First-principles data

RhCo in #11, with the lattice vectors of CoFe
functional: RPBE
density of states N(E) averaged over approximately EF ± 0.2 eV: 1.245 states/eV per atom
spin polarisation near the Fermi level: -3.34 %
maximum local spin moment: 1.793 μ_B

WTaSi2C4 in #156
functional: r²SCAN
density of states N(E) averaged over approximately EF ± 0.2 eV: 0.354 states/eV per atom

C15 HfZn2 in Fd-3m
functional: LDA+SOC
density of states N(E) averaged over approximately EF ± 0.2 eV: 1.158 states/eV per atom

MoHfN2 in #187
functional: GGA-PBEsol
density of states N(E) averaged over approximately EF ± 0.2 eV: 0.277 states/eV per atom
avg. Fermi velocity vF: 2.505 10⁵ m/s
polycrystalline shear modulus in the Voigt-Reuss-Hill approximation: 196.4 GPa
aggregate Young's modulus Y (VRH): 487.8 GPa
c11: 551.9 GPa
c12: 184.3 GPa

delta2-MoN
functional: GGA-PBEsol
density of states N(E) averaged over approximately EF ± 0.2 eV: 0.467 states/eV per atom

VSe2 in #164
functional: PBE+D3(BJ)
density of states N(E) averaged over approximately EF ± 0.2 eV: 0.710 states/eV per atom
avg. Fermi velocity vF: 3.228 10⁵ m/s
spin polarisation near the Fermi level: 0.30 %
maximum local spin moment: 0.351 μ_B

Ru2CaSrO6 in #44
functional: DFT-LDA
density of states N(E) averaged over approximately EF ± 0.2 eV: 0.858 states/eV per atom
spin polarisation near the Fermi level: 2.56 %
maximum local spin moment: 0.335 μ_B

Fe6GaSn in P-6m2, at 5 GPa
functional: GGA-PBEsol
density of states N(E) averaged over approximately EF ± 0.2 eV: 0.571 states/eV per atom
spin polarisation near the Fermi level: -28.90 %
maximum local spin moment: 2.202 μ_B

NbMo3N4 in P-6m2
functional: r²SCAN
density of states N(E) averaged over approximately EF ± 0.2 eV: 0.331 states/eV per atom

L12 Ni3Fe in Pm-3m, at 2.5 GPa
functional: r²SCAN
density of states N(E) averaged over approximately EF ± 0.2 eV: 0.594 states/eV per atom
avg. Fermi velocity vF: 3.824 10⁵ m/s
spin polarisation near the Fermi level: -56.89 %
maximum local spin moment: 3.154 μ_B
experiment: Ni3Fe (Cu3Au type, Pm-3m) at ambient pressure: ordered moment = 2.97 μB (for Fe, ordered, neutron diffraction)

PdPtGeSi in #11
functional: DFT-LDA
density of states N(E) averaged over approximately EF ± 0.2 eV: 0.285 states/eV per atom

FeCo2 in P-6m2, at 8 GPa
functional: DFT-LDA
density of states N(E) averaged over approximately EF ± 0.2 eV: 1.517 states/eV per atom
spin polarisation near the Fermi level: 3.91 %
maximum local spin moment: 1.373 μ_B

Si4C3Ge in P3m1
functional: rVV10
density of states N(E) averaged over approximately EF ± 0.2 eV: 0.211 states/eV per atom

InBSb2 in #160
functional: GGA-PBEsol
density of states N(E) averaged over approximately EF ± 0.2 eV: 0.221 states/eV per atom
avg. Fermi velocity vF: 4.692 10⁵ m/s

Ni2LuB2C in #139, (110) biaxial strain, ε = +3.6%
functional: GGA-PBE
density of states N(E) averaged over approximately EF ± 0.2 eV: 0.491 states/eV per atom

RuPt in R-3m, +0.5% biaxial strain in the (0001) plane
functional: GGA-PBEsol
density of states N(E) averaged over approximately EF ± 0.2 eV: 1.379 states/eV per atom
avg. Fermi velocity vF: 4.460 10⁵ m/s
energy relative to the unstrained structure: 1.227 meV/atom
mean in-plane stress (negative in compression): 3.150 GPa

Mo5W2 in #12, 7.5 GPa
functional: GGA-PBEsol
density of states N(E) averaged over approximately EF ± 0.2 eV: 0.557 states/eV per atom

ReMoSe4 in #187
functional: rev-vdW-DF2
density of states N(E) averaged over approximately EF ± 0.2 eV: 0.616 states/eV per atom

Pt3PdGe4 in #6
functional: GGA-PBE
density of states N(E) averaged over approximately EF ± 0.2 eV: 0.274 states/eV per atom

NiSi2 in Fm-3m, -2.4% uniaxial strain along [001]
functional: TPSS
density of states N(E) averaged over approximately EF ± 0.2 eV: 0.301 states/eV per atom
avg. Fermi velocity vF: 6.471 10⁵ m/s
energy relative to the unstrained structure: 1.564 meV/atom
σ (uniaxial, tension positive): -1.611 GPa

hcp Mg in #194
functional: r2SCAN+D3(BJ)
density of states N(E) averaged over approximately EF ± 0.2 eV: 0.380 states/eV per atom

GeSiCSn in Pmm2
functional: r²SCAN
density of states N(E) averaged over approximately EF ± 0.2 eV: 0.247 states/eV per atom
avg. Fermi velocity vF: 8.811 10⁵ m/s

Hf2SSeTe2 in P3m1
functional: DFT-LDA
remark: doubtful
density of states N(E) averaged over approximately EF ± 0.2 eV: 0.297 states/eV per atom

VCr2Te4 in #12, -3% equibiaxial strain in (001), other strain components zero
functional: GGA-PBEsol
density of states N(E) averaged over approximately EF ± 0.2 eV: 0.562 states/eV per atom
spin polarisation near the Fermi level: 36.20 %
maximum local spin moment: 2.779 μ_B
energy relative to the unstrained structure: 19.10 meV/atom
mean in-plane stress (negative in compression): -4.925 GPa